DFT results

At the optB86b-vdW level, a (110) slab of HgTl [Pm-3m, no. 221] (film thickness 8.0 Å) (remark: doubtful: it includes the strain energy of another functional's geometry) shows a surface energy γ of 0.4 J/m^2.